{"compound": "YNi2Ge2", "space_group": "I4/mmm, no. 139", "system": "wavelength: 633, thickness: 10", "method": "r²SCAN", "chroma in the L*a*b* color space": 1, "solar absorptance αs (flat surface) [%]": 45, "luminous transmittance T_lum at a film thickness of 10 nm [%]": 40, "width of the photon-energy interval showing hyperbolic behaviour [eV]": 0.00}
{"compound": "PdSn2", "space_group": "Fm-3m, no. 225", "system": "wavelength: 633, thickness: 10", "method": "r²SCAN", "chroma in the L*a*b* color space": 5, "solar absorptance αs (flat surface) [%]": 33, "luminous transmittance T_lum at a film thickness of 10 nm [%]": 16, "width of the photon-energy interval showing hyperbolic behaviour [eV]": 0.00}